Simulation summary

According to DFT (PBEsol), GaAlN2 (Cm) (+2.25% uniaxial strain along [100], other dimensions held) has an ε(0) of 10.
At the DFT (r2SCAN) level, Heusler MnCo2Si (Fm-3m) (+0.5% biaxial strain in the (001) plane) shows a wavenumber of the lowest-lying optical phonon at the Brillouin zone centre (negative if imaginary) of 269.5 1/cm.
According to hybrid DFT (HSE06), ordered Hf$_{0.25}$Ti$_{0.75}$P (Pm$\bar{3}$m) (on the lattice of HfZr3P4) has a DOS near E$_{F}$ (about ±0.2 eV) of 0.649 states/eV per atom.
According to DFT (PBEsol), CaAuSi (P4/nmm) (on the lattice of CaRhSi) has a DOS near E$_{F}$ (about ±0.2 eV) of 0.504 states/eV per atom, an unscreened plasma energy averaged over polarisation directions of 3.442 eV, an intraband plasma frequency ω$_{p}$ (E ∥ ab) of 3.833 eV, a bare c-axis plasma frequency ω$_{p}$,c of 2.482 eV, a direction-averaged ρλ of 17.55 10⁻¹⁶ Ω m² and a ρλ perpendicular to the c-axis of 14.40 10⁻¹⁶ Ω m².
At the DFT (r2SCAN) level, Na$_{3}$Ca$_{3}$AsSb$_{2}$ (P$\bar{6}$2m) (remark: without LO-TO splitting) shows a highest Γ-point phonon frequency of 230 1/cm.
At the OFR2 level, LaNbS4 (P2/c) shows a volume per atom of 23 Å³ per atom.
At the DFT (PBEsol) level, Pd4CuAuSn4 (C2/m) shows a K$_{0}$ of 118 GPa.
According to hybrid DFT (HSE06), BaPdNiAl (R3m) has a wavenumber of the lowest-lying optical phonon at the Brillouin zone centre (negative if imaginary) of 54.09 1/cm.